Calculated properties

Mg migration by the vacancy mechanism in wurtzite ZnO (space group P63mc) (path: the lowest for long-range travel within one plane, on Zn's site, paired with a vacancy of Zn, charge -2) was studied in PBEsol (remark: a rival form or path lies close; not checked against measurements), where its migration volume (positive if pressure raises the barrier) equals -0.9 Å³, its slope of the migration barrier with tensile biaxial strain in the (001) plane equals -4 meV/%, its slope of the migration barrier with tensile strain under uniaxial stress along [100] (minimum over orientations) equals -12 meV/% and its slope of the migration barrier with tensile strain under uniaxial stress along [100] (maximum over orientations) equals 4 meV/%.
Within r2SCAN+rVV10 with HSE06 band edges, Ge incorporated on the W sublattice (Ge_{W}) in tungstenite (tungsten disulfide) (space group No. 194) (best-case growth conditions for incorporation, μ_Ge = -1.2 eV and μ_W = -2.74 eV with the elemental standard states as zero) (remark: not checked against measurements) is found to have a formation energy with Fermi level at valence band top (charge +1) of 4.00 eV, a formation energy with Fermi level at valence band top (charge 0) of 3.87 eV, a formation energy with Fermi level at valence band top (charge -1) of 4.22 eV, a formation energy with Fermi level at valence band top (charge -2) of 5.14 eV and a formation energy with Fermi level in mid gap of 3.43 eV.
Within LAK on r2SCAN geometries, Si3Ge (space group P-4m2) with substitutional P occupying 2.08% of the Ge sublattice (2.5×10²⁰ atoms/cm³) (periodically doped ordered alloy, neutral impurities, r2SCAN cell parameters from before doping, excluding SOC) (remark: the same calculation in HSE06 missed its lab check; the sampled k-points may miss some valleys) is found to have an optical effective mass (undoped host with as many electrons in jellium) of 0.450 m_e and a unscreened plasma energy (undoped host with as many electrons in jellium) of 0.877 eV.
interstitial molecular H2 in amorphous gallium zinc oxide (Ga:Zn = 2:1) (void-adjacent site average, E_F = E_CBM, vs. H2(g)) was studied in HISS (remark: a learned potential made the glass; not checked against measurements), where its formation energy (charge 0, where H2 stays whole) equals 0.08 eV.
Within rev-vdW-DF2 with spin-orbit coupling, a bilayer van der Waals heterostructure of PtS2 on HfS2 with parallel AbC AbC stacking (site letters run upward, cations lowercase and anions uppercase, layers constrained to equal in-plane lattice constants) (remark: not checked against measurements) is found to have a valence band maximum relative to the vacuum above (at 0.27 of the way from Γ to K) of -6.292 eV, a share of the valence band maximum on layer 1 from the bottom of 19 %, a share of the valence band maximum on layer 2 from the bottom of 81 %, a conduction band minimum relative to the vacuum above (at M) of -5.523 eV, a share of the conduction band minimum on layer 1 from the bottom of 99 % and a share of the conduction band minimum on layer 2 from the bottom of 1 %.
Nb incorporated on the Ti sublattice (Nb_{Ti}) in rutile (titanium dioxide) was studied in HSE06 (remark: this method missed its lab check on levels), where its zero phonon line (hole capture at charge 0) equals 3.15 eV, its relaxation energy (hole capture at charge 0) equals 1.01 eV, its mean phonon energy (hole capture at charge 0) equals 80 meV, its lower bound on the Huang Rhys factor (hole capture at charge 0) equals 12.7, its classical barrier to nonradiative capture (hole capture at charge 0) equals 1.13 eV and its emission peak if radiative (hole capture at charge 0) equals 2.14 eV.
the gas-phase dissociation SnH3Ph → SnH3 + Ph was studied in PBE0-D3(BJ)//ωB97X-D3(BJ) (remark: not checked against measurements), where its bond dissociation energy at 0 K equals 3.19 eV.
the reaction Co(acac)2(g) + 2 SiH2Cl2(g) → CoSi2(s) + 3 C2H2(g) + 4 CO(g) + 4 H2(g) + 4 HCl(g) (acac: acetylacetonate) was studied in ωB97M-V with measured sublimation enthalpies and rev-vdW-DF2's formation energy of the solid (remark: this method missed its lab check), where its reaction enthalpy at 298 K equals 12.33 eV.
H trapped at a vacancy of Al in vanadium aluminum carbide (V2AlC) (space group No. 194) (hydrogen absorbed from gaseous H2 at a site bordered by 3 V, counting the cost of creating the vacancy by moving one Al to its elemental phase) was studied in RPBE on rescaled r2SCAN geometries (remark: not checked against measurements), where its solution energy (without zero-point energy) equals 2.12 eV and its solution energy (with zero-point energy from r2SCAN) equals 2.19 eV.
the reaction Ni(iPr-amd)2* → Ni(iPr-amd)* + iPr-amd* on Ni-terminated δ-Ni2Si(100) (axes b < a < c) (iPr-amd: N,N'-diisopropylacetamidinate) was studied in harmonic transition-state theory on optB88-vdW//rev-vdW-DF2 (remark: the same calculation in rev-vdW-DF2 missed its lab check on barriers; DFT didn't follow the whole path), where its log10 of the forward rate constant in s⁻¹ (200 °C) equals 7.5, its log10 of the forward rate constant in s⁻¹ (300 °C) equals 8.6, its log10 of the forward rate constant in s⁻¹ (400 °C) equals 9.3, its log10 of the backward rate constant in s⁻¹ (300 °C, per site at unit coverages) equals -6.6 and its log10 of the reaction probability per collision from the gas (300 °C) equals 0.0.
Within harmonic transition-state theory on r2SCAN+rVV10//rev-vdW-DF2, the reaction CCHO* + O* → CCO* + OH* on Ir(211) (remark: the same calculation in rev-vdW-DF2 missed its lab check on barriers) is found to have a log10 of the forward rate constant in s⁻¹ (200 °C, per site at unit coverages) of -4.5, a log10 of the forward rate constant in s⁻¹ (300 °C, per site at unit coverages) of -1.3, a log10 of the forward rate constant in s⁻¹ (400 °C, per site at unit coverages) of 0.9 and a log10 of the backward rate constant in s⁻¹ (300 °C, per site at unit coverages) of -1.5.
Within HSE06, Ba incorporated on the Hf sublattice (Ba_{Hf}) in baddeleyite-type hafnia (N↑ − N↓ equivalent to 1 μB at q = +1 and 0 μB at q = 0) (remark: such values missed their lab check) is found to have an effective phonon energy (charge +1, along the +1/0 configuration coordinate) of 30 meV, a relaxation energy (charge 0, from the geometry of charge +1) of 1.42 eV, a Huang Rhys factor (charge 0, from the geometry of charge +1) of 38, an effective phonon energy (charge 0, along the +1/0 configuration coordinate) of 32 meV and an emission width at 0 K (electron capture at charge +1) of 0.60 eV.
cleavage of hydrogen from surface-bound C2H4, with CH2CH and H both staying adsorbed, on TaSi2(10-12) terminated by silicon was studied in optB88-vdW//rev-vdW-DF2 (remark: the same calculation in rev-vdW-DF2 missed its lab check), where its activation barrier from the adsorbed reactant equals 0.74 eV and its energy of the transition state relative to the gas-phase reactant equals -0.26 eV.
Within PBE0-D3(BJ)//ωB97X-D3(BJ), the gas-phase dissociative electron attachment e⁻ + Ge(OEt) → Ge + OEt⁻ (remark: not checked against measurements; an atom's spin-orbit lowering may be too small) is found to have a thermochemical threshold energy at 0 K of 2.07 eV.
boron nitride (BN) (space group No. 216) (pure shear stress on the (111) plane in the [-1-12] direction) was studied in r2SCAN, where its true shear stress (at 21% shear strain) equals 82.9 GPa, its true shear stress (at 23.2% shear strain) equals 88.7 GPa, its true shear stress (at 24% shear strain) equals 89.8 GPa, its true shear stress (at 24.5% shear strain) equals 90.2 GPa and its true shear stress (at 24.9% shear strain) equals 87.2 GPa.
Within RPBE//rev-vdW-DF2, the reaction Mo((CH3)3CN)2(N(CH3)2)2(g) + 2 SiCl4(g) + 5 H2(g) → MoSi2(s) + 2 CH3C(CH2)CH3(g) + 2 CH3NCH2(g) + 8 HCl(g) + 2 NH3(g) (remark: this method missed its lab check, putting depositions too far uphill) is found to have an electronic reaction energy of 5.11 eV, a reaction free energy with each gas at 1 bar (200 °C) of 0.27 eV, a reaction free energy with each gas at 1 bar (300 °C) of -0.71 eV and a reaction free energy with each gas at 1 bar (400 °C) of -1.68 eV.